Calculated properties

| Compound | Space group | Case | Theory | Remark | Result |
|---|---|---|---|---|---|
| amorphous In-Zn oxide (In:Zn = 5:1) | - | O atom (bonded to 3 In; 1.53 Å from the defect) at interstitial H (charge -1; as a hydroxyl; nearest metals In at 2.5 Å, In at 2.6 Å, In at 2.6 Å, In at 2.7 Å and In at 3.0 Å) | r2SCAN | not checked against measurements; a learned potential made the glass; it may ionize in a larger cell; metals trap two of the electrons, and in HSE06 such forms are almost never as stable as charge +1; includes a lasting rearrangement of the glass; without the cell's charged background, about 0.2 eV higher per unit of positive charge; with the core hole its sign may differ | initial-state oxygen 1s core-electron binding energy minus its mean value in the film without defects -0.50 eV; defect-induced initial-state shift in the O 1s binding energy of the same atom 0.15 eV |
| reaction Rh(acac)(cod)* → Rh(cod)* + acac* on Rh(111) precovered with 5.7 NH per nm² | - | 1.57 nm² cell, acac: acetylacetonate, cod: 1,5-cyclooctadiene | RPBE//rev-vdW-DF2 | the reactant is unbound in this method, so this means little | intrinsic activation energy of the surface step, from the adsorbed reactant 2.78 eV |
| hydrogenated a-SiCN containing 21 atom % H (Si$_{46}$N$_{32}$C$_{26}$H$_{28}$ supercell) | - | reaction Si-H + NH3 → Si-NH2 + H2 of one molecule with one Si-H bond, at one 1.49 Å bond picked for a low transition state, with the attacked Si bonded to 1 H and 3 C, and the leaving H to 1 Si | transition-state theory on r²SCAN+rVV10 | not checked against measurements; the glass is a bond-switching model; other bonds change too; this glass's gap and easiest reactions may be those of defects; the highest of 2 saddles; no tunnelling or back reaction | base-10 logarithm of the unimolecular rate constant in s⁻¹ for reaction of the pre-reactive complex at 400 °C 1.3; log10 per-bond rate (s⁻¹, equilibrated with 1 bar of gas, 400 °C) -2.7; base-10 logarithm of the unimolecular rate constant in s⁻¹ for reaction of the pre-reactive complex at 900 °C 5.3; log10 per-bond rate (s⁻¹, equilibrated with 1 bar of gas, 900 °C) 0.4 |
| TiO$_2$ in the amorphous state | - | reaction Ti-O + HF → Ti-F + H-O of one molecule with one Ti-O bond, at one 1.79 Å bond picked for a low product, with the attacked Ti bonded to 5 O, and the leaving O to 2 Ti at an angle of 138° to the bond | transition-state theory on r²SCAN+rVV10 | not checked against measurements; a learned potential made the glass; other bonds change too; the search is unsure in glasses with a metal; the attacked bond doesn't fully break; no tunnelling or back reaction | base-10 logarithm of the unimolecular rate constant in s⁻¹ for reaction of the pre-reactive complex at 400 °C 8.6; log10 per-bond rate (s⁻¹, equilibrated with 1 bar of gas, 400 °C) 3.8; base-10 logarithm of the unimolecular rate constant in s⁻¹ for reaction of the pre-reactive complex at 900 °C 10.4; log10 per-bond rate (s⁻¹, equilibrated with 1 bar of gas, 900 °C) 4.6 |
| Al(CH$_3$)$_2$F adsorbate on the Al/Co-terminated CoAl(110) facet | - | - | optB88-vdW//rev-vdW-DF2 | the same calculation in rev-vdW-DF2 missed its lab check on binding energies; some starts fell apart, so it may be short-lived | adsorption Gibbs free energy ΔG$_{ads}$(T, p) at T = 200 °C and p = 10 Pa, harmonic approximation -0.01 eV; adsorption Gibbs free energy ΔG$_{ads}$(T, p) at T = 300 °C and p = 10 Pa, harmonic approximation 0.25 eV; adsorption Gibbs free energy ΔG$_{ads}$(T, p) at T = 400 °C and p = 10 Pa, harmonic approximation 0.52 eV |
| reaction MoO2(CH3C(O)CC(CH3)O)(acac)* → MoO2(acac)* + CH3C(O)CC(CH3)O* on Mo(110) | - | acac: acetylacetonate | harmonic transition-state theory on rev-vdW-DF2 | this method missed its lab check on barriers; the barrier may be too low, as DFT didn't follow the whole path; the barrier may be far too high, as the path may not begin at the reactant's lowest pose | log10 of the reverse reaction rate per site in s⁻¹ at unit coverages and 300 °C -0.9 |
| a (100) superlattice of rutile TiO2 and HfO2 | - | 1 and 3 cation planes in turn, stress-free, space group P2, the ideal rutile cell's axes | PBEsol | not checked against measurements; undoped rutile TiO2 comes out much too soft | mean polar off-centring of titanium along the a axis 0.000 Å; polar displacement parallel to b averaged over titanium sites 0.000 Å; average polar displacement of Ti along c 0.272 Å; polarization P from ionic displacements and formal charges 13.0 μC/cm² |
| elementary step CCHCHCHCHC* + * → CCHCHCCHC* + H* on Ru(0001) | - | - | harmonic transition-state theory on optB88-vdW//rev-vdW-DF2 | the same calculation in rev-vdW-DF2 missed its lab check on barriers | log10 k$_f$(200 °C) in s⁻¹ 8.3; log10 k$_f$(300 °C) in s⁻¹ 9.2; log10 k$_f$(400 °C) in s⁻¹ 9.8; log10 of the reverse reaction rate per site in s⁻¹ at unit coverages and 300 °C 6.0 |
| copper on the gallium site with added hydrogen near the interface of a-Al$_2$O$_3$ on a-InGaZnO$_4$ | - | 1.9 Å into the amorphous InGaZnO4 from interface 1 | HSE06 | one site in one model; includes a wider rearrangement of the stack; its depth differs with its charge; not checked against measurements | E$_b$ (positive if bound) vs. interstitial H 4.7 Å into amorphous InGaZnO$_4$, E$_F$ at the valence band maximum of amorphous InGaZnO$_4$ -0.90 eV |
| hydroxylated m-HfO$_2$(-111) (2.3 terminal OH/nm², 2.3 bridging OH/nm²) | - | aniline adsorbed, 1.31 nm² cell | transition-state theory on optB88-vdW//r²SCAN+rVV10 | not checked against measurements | Arrhenius activation energy for molecular desorption (250 °C) 1.53 eV; lg(k$_{des}$/s⁻¹), molecular desorption, T = 150 °C -0.2; lg(k$_{des}$/s⁻¹), molecular desorption, T = 250 °C 3.3; lg(k$_{des}$/s⁻¹), molecular desorption, T = 350 °C 5.7; lg(k$_{des}$/s⁻¹), molecular desorption, T = 450 °C 7.4 |
| (001) facet of θ-CuAl$_2$, Al-terminated, with adsorbed NH | - | 1.46 nm² cell | r²SCAN+rVV10//rev-vdW-DF2 | not checked against measurements; the surface itself rearranges; lies above a mixture of thinner and denser layers in rev-vdW-DF2 | mean formation energy per adsorbate at 6.8 per nm², against NH$_3$(g) and H$_2$(g) -1.41 eV |
| aqueous GeF$_3$-SnH$_3$ + HF$_2$⁻ reaction (Ge–Sn cleavage, GeSn cluster model) | - | 3 further explicit waters, etchant at 1 mol/L, associative path | ωB97M-V/SMD//B3LYP-D4 | this method missed its lab check | electronic energy of the third intermediate relative to the separated reactants (with the bond broken and a new group on the center) 42.5 kJ/mol; electronic energy ΔE of transition state 4 (H transfer) with respect to the free reactants 59.4 kJ/mol; electronic energy of the post-reaction complex with respect to the separated reactants -93.1 kJ/mol |
| ZnInGaO$_4$ | R3m, #160 | lanthanum replacing gallium (La$_\text{Ga}$), with the pure elements as reservoirs | rev-vdW-DF2 with HSE06 band edges | not converged with the cell's size; not checked against measurements | formation energy for E$_F$ in the middle of the band gap -1.65 eV; favoured charge state with the Fermi energy at the middle of the band gap 0.00 e |
| amorphous In-Ga-Zn-O (In:Ga:Zn = 10:1:1) | - | In atom (neighbours O at 2.05, 2.05, 2.11, 2.28 and 2.31 Å; nearest metal Zn at 3.06 Å; 2.58 Å from the defect) at an O vacancy (charge +2; the missing O was bonded to 2 In and 1 Zn; nearest metals In at 2.1 Å, Zn at 2.2 Å, In at 2.6 Å, In at 3.3 Å and In at 3.4 Å) | r2SCAN | such values missed their lab check, which had only other elements; a learned potential made the glass | ¹¹⁵In nuclear quadrupole coupling constant (C_Q) 424 MHz; η (EFG) 0.80 |
| a single Ru adatom on bare NiSi(010), in the setting Pnma, whose b is the shortest axis | - | including any reaction with the surface | RPBE | the same calculation in r2SCAN+rVV10 missed its lab check; it reacts with the surface, and a lower structure may well be missing; the thin slab distorts; the surface is metastable, as it has a lower form | −E$_{ads}$, relative to the free atom (positive for stable adsorption) 6.34 eV |
| C_3≡Si• defect near the interface of SiO$_2$ on the polar faces of 4H-SiC | - | 0.8 Å into the 4H-SiC from interface 1, the Si face, (0001), of 4H-SiC against SiO2, total charge 0, reaction: Si• + H2 → Si-H + H | HSE06 | one path at one site in one model; the released atom ends up bonded, not free; this method missed its lab check | ΔE‡ (forward) 0.92 eV; reverse activation energy 2.06 eV; energy of the final state relative to the initial state -1.15 eV |
| Ni$_5$Al$_3$ | Cmmm, #65 | with the a axis shorter than b | HSE06 | not checked against measurements; this method has a lower state, which isn't used | total Fermi surface area, summed over both spins 23.8 Å⁻²; average Fermi velocity 6.03 ×10⁵ m/s; density of states at the Fermi level 0.319 states/(eV atom) |
| Ge–O bond cleavage in Ge(OH)$_3$-OSi(OH)$_3$ (a cluster model of SiGe oxide) by H$_3$PO$_4$ in aqueous solution | - | 3 further explicit waters, etchant at 1 mol/L, associative path | ωB97M-V/SMD//B3LYP-D4 | this method missed its lab check | largest free energy barrier at 25 °C measured from the reactants or any preceding minimum 40.9 kJ/mol; log10 of the Eyring rate constant per bond (s⁻¹) at 25 °C and 1 M etchant 5.6; log10 of the bimolecular Eyring rate constant per bond (L mol⁻¹ s⁻¹, 25 °C, dilute limit) 5.6 |
| 4H-SiC | P63mc | Cl on C's site next to interstitial H, 4H polytype, charge +1, spin 1/2, on the quasi-cubic site of C, about C1 symmetry, nucleus: Si with 4 C at 1.88 to 1.89 Å, 4.88 Å from the atom with the most spin | PBEsol on HSE06 geometries | the isotropic part lacks core polarization | Si-29 contact hyperfine constant -35.5 MHz; ²⁹Si anisotropic HFCC A$_{aniso}$ (A∥ = A$_{iso}$ + 2A_aniso) -0.94 MHz |
| Si(001)-(2×1):H with non-rebonded SB steps | - | reaction PH3(g) + H* → PH2* + H2(g) (exchange with a surface group; the two bonds swap partners) at a surface Si atom at a step's edge, 4.73 nm² cell | ωB97M-V//r²SCAN+rVV10 with a CCSD(T) cluster correction | not checked against measurements | E$_{ads}$ of the unreacted molecule (negative = bound) -0.26 eV; energy of reaction between isolated reactants and isolated products -0.09 eV; energy change from separated reactants to products still adsorbed on the surface -0.14 eV; desorption energy of the gaseous product 0.05 eV |
| the gas-phase dissociative ionization e⁻ + FeCp(CO) → Fe(CO)⁺ + Cp + 2 e⁻ | - | - | r²SCAN-D4//ωB97X-D3(BJ) | not checked against measurements | minimum energy thermochemically required for the reaction at 0 K 11.09 eV |
| rearranged form of amorphous SiO2 with F, after adsorbing 2.8 HF per nm² | - | reaction HF(g) → HF(surface, split or whole), 1.45 nm² cell | r²SCAN+rVV10 | not checked against measurements; a rebuilt layer, which a real surface needn't reach; one patch of a glass that a learned potential made | average ΔE of reaction over the coverage range from zero to the present coverage -0.79 eV; mean reaction energy between 1.4 nm⁻² and this coverage -0.65 eV |
| fluorite-type NiSi$_2$ | - | interstitial oxygen diffusion, path: the lowest for long-range travel | r2SCAN | not checked against measurements | migration barrier E$_m$ 0.95 eV; migration volume ΔV$_m$ = ∂E$_m$/∂P -3.0 Å³; dE_m/dε for in-plane biaxial strain, (001) plane (ε > 0 in tension, min. over orientations) 1 meV/%; dE_m/dε for in-plane biaxial strain, (001) plane (ε > 0 in tension, max. over orientations) 28 meV/%; lowest (signed) strain coefficient of the migration energy among orientations, under uniaxial tension along [100] 0 meV/%; highest change in migration barrier per unit tensile strain over all orientations, uniaxial stress along [100] 16 meV/% |
| amorphous Si$_3$N$_4$ surface with 4.3 NH$_2$ nm⁻² and 4.3 NH nm⁻² | - | tricarbonyl(trimethylenemethane)ruthenium adsorbed on a full inhibitor layer of methanesulfonic acid (bound by MeSO3H + NH2* → CH3SO3* + NH3; 3.4 per nm²), less one molecule per cell,, 1.16 nm² cell | rev-vdW-DF2//r²SCAN+rVV10 | not checked against measurements; one patch of a glass that a learned potential made; the slab has a lower form | adsorption energy of the intact molecule, negative when bound -0.58 eV |
| tetragonal (P42/nmc) Hf0.5Zr0.5O2 with Sn on 6.25% of the cation sites | - | stress-free, one quasi-random Hf15Zr15Sn2O64 cell | r²SCAN+rVV10 | not checked against measurements | orientationally averaged ε$_∞$ 4.90 |
| O-covered TiN(111) (1 ML O in the sites the next N layer would occupy), 1/3 of the O carrying H | - | reaction pyridine → C5H4N* + H* (by C-H scission), 0.93 nm² cell, gas at 10 Pa | transition-state theory on rev-vdW-DF2//r²SCAN+rVV10 | this method missed its lab check on sticking probabilities; from a constrained structure, not a true saddle; with estimated vibrations | log10 of net reaction events per site per second at 150 °C, disregarding competing reactions -34.5; log10 of net reaction events per site per second at 250 °C, disregarding competing reactions -27.9; log10 of net reaction events per site per second at 350 °C, disregarding competing reactions -23.4; log10 of net reaction events per site per second at 450 °C, disregarding competing reactions -20.5 |
| additional ruthenium atom in the amorphous La$_2$O$_3$ matrix | - | Fermi level at mid-gap | r2SCAN | not checked against measurements; a learned potential made the glass | most stable charge state 2 e |
| diamond(111), with one H on each top C atom | - | reaction C-H* + MoO2Cl2 → C-MoO2Cl* + HCl (ligand exchange on a hydrogen-ended surface), 0.88 nm² cell | r²SCAN+rVV10 | - | d(Mo-C) of the new bond, product 2.25 Å |
| amorphous indium-gallium oxide (3:1 In:Ga) | - | In atom (bonded to 6 O; 3.50 Å from the defect) at an O vacancy (charge +2; the missing O was bonded to 4 In; nearest metals In at 2.4 Å, In at 2.5 Å, In at 2.6 Å, In at 3.1 Å and In at 3.2 Å) | r2SCAN | such values missed their lab check, which had only other elements; a learned potential made the glass; includes a lasting rearrangement of the glass | ¹¹⁵In nuclear quadrupole coupling constant (C_Q) 215 MHz; η (EFG) 0.41 |
| the reaction cyclo[CH2CH2CH2CH2CH]* → cyclo[CH2CH2CH2CHCH]* + H* on Al/Rh-terminated RhAl(110) | - | - | harmonic transition-state theory on optB88-vdW//rev-vdW-DF2 | the same calculation in rev-vdW-DF2 missed its lab check on barriers | log10 k$_f$(200 °C) in s⁻¹ 9.0; log10 k$_f$(300 °C) in s⁻¹ 9.7; log10 k$_f$(400 °C) in s⁻¹ 10.2; log10 of the reverse reaction rate per site in s⁻¹ at unit coverages and 300 °C 4.0 |
| wet-etch step in which aqueous HF$_2$⁻ cleaves the SiC or SiCO model cluster Si(OH)$_2$F-CH$_2$SiH$_3$ at the Si-C bond | - | 3 further explicit waters, etchant at 1 mol/L, an alternative to the lowest path found, associative path | DLPNO-CCSD(T)/CBS//B3LYP-D4 plus ωB97M-V/SMD solvation | this method missed its lab check | largest free energy barrier at 25 °C measured from the reactants or any preceding minimum 147.1 kJ/mol |
| amorphous In-Ga-Zn-O (In:Ga:Zn = 1:3:6) | - | O atom (neighbours Zn at 1.90 Å (which has 4 O), Zn at 2.01 Å (4 O), Zn at 2.06 Å (5 O), In at 2.14 Å (5 O); 5.07 Å from the defect) at interstitial H (charge 0; as H on metal; nearest metals Zn at 1.7 Å, Zn at 1.7 Å, Zn at 2.8 Å, Zn at 3.0 Å and Zn at 3.1 Å) | HSE06 on r²SCAN geometries | a learned potential made the glass; the structure isn't a minimum in HSE06; this form is never the stable one in HSE06 | ¹⁷O a$_{iso}$ -8.5 MHz; smallest-magnitude principal component of the oxygen-17 hyperfine interaction 6.9 MHz; ¹⁷O HFC tensor principal value of intermediate magnitude 7.1 MHz; ¹⁷O HFC tensor principal value of greatest magnitude -39.6 MHz |